First-principles data

a-InGaZnO (In:Ga:Zn = 10:1:1), O atom (bonded to 3 In; 3.65 Å from the defect) at an O vacancy with one H 2.6 Å away (charge -1; as H on metal; the missing O was bonded to 3 In; the metals nearest to the vacant site are In at 1.9 Å, In at 2.2 Å, In at 2.3 Å, In at 2.9 Å and Zn at 3.2 Å)
functional: LAK on r²SCAN geometries
remark: such values missed their lab check; a learned potential made the glass; it may ionize in a larger cell; metals trap two of the electrons, and in HSE06 such forms are almost never as stable as charge +1
quadrupole coupling C_Q of ¹⁷O: 3.25 MHz

amorphous InGaZnO4 with a low mass density of 5.53 g cm⁻³, O atom (bonded to 4 In; 3.35 Å from the defect) at an O vacancy with one H 2.7 Å away (charge -1; as H on metal; the missing O was bonded to 2 In and 1 Zn; the metals nearest to the vacant site are Zn at 1.7 Å, In at 1.7 Å, In at 2.3 Å, Zn at 3.2 Å and In at 3.3 Å)
functional: r2SCAN meta-GGA
remark: such values missed their lab check; a learned potential made the glass; metals trap two of the electrons, and in HSE06 such forms are almost never as stable as charge +1
quadrupole coupling C_Q of ¹⁷O: -1.89 MHz
field-gradient asymmetry η: 0.42